* Ba2NiSi3 (Pmm2): HSE06 calculated band-gap energy 0.00 eV